Li3Ba2NbN4 (space group C2/c, No. 15), gap: HSE06, wavelength: 450, height: 90 by MPB, on r²SCAN with the gap of HSE06 → least pitch of two waveguides at 450 nm 503 nm
Bi2Sb2Te (space group R-3m, No. 166) by r²SCAN+rVV10 → plasma frequency along a 8.50 eV, plasma frequency along b 8.50 eV, plasma frequency along c 9.25 eV, highest plasma frequency of any direction 9.25 eV
GaMoO3 (space group P63/mmc, No. 194) by r²SCAN+U → largest atomic moment 1.83 μB, magnetisation 0.00 T, lead of parallel spins over the best other order -26 meV per magnetic atom
rock-salt CaTe (space group Fm-3m, No. 225) by r2SCAN → density 4.28 g/cm³, energy above competing phases -1004 meV/atom, cohesive energy 4.10 eV/atom; vs observed: density 4.33 g/cm³ (B1), cohesive energy 662 kJ/mol (heats of formation)
Lu4TiSn3O14 (space group R-3m, No. 166) by r2SCAN → net moment 0.00 μB/atom
VW (space group Cmmm, No. 65), (151) surface by PBEsol → surface energy 3.47 J/m2
GaSe (space group Pnnm, No. 58), (100) surface by r²SCAN+rVV10 (remark: perhaps lowered by a distortion) → surface energy 0.38 J/m2
Ti2NbHgB4 (space group P-6m2), (0001) surface by r2SCAN → surface energy 1.72 J/m2